Simulation summary

Crystal  System  Functional  Remark  Result
free-standing (001) slab of polar orthorhombic (Pca21) ZrO2 with 3 cation layers  polar c axis, 27 Å² surface cell with 2 H2O adsorbed per face and 1 H⁺ moved from the P+ face to the P− face  r2SCAN+rVV10  not checked against measurements; the bare film is only metastable  ΔE per cell for H2O uptake by the bare film (ΔE < 0 is favorable) -8.723 eV
substrate-free HfO2 film 6 cation layers thick, cut parallel to the (001) plane of the tetragonal P42/nmc crystal  indexed to lattice parameters 3.6, 3.6 and 5.2 Å, peroxo groups on both faces, from 1 added O per 25 Å² cell on each  one-shot HSE06 on r2SCAN+rVV10 orbitals and geometries  not checked against measurements; the bare film is only metastable; it may have no barrier to the lower form; only metastable  peroxide formation energy per added O, referenced to the clean slab and O2 (negative = exothermic) 0.293 eV; IP − IP_bare (each from the bulk valence band edge and averaged over both faces) -0.06 eV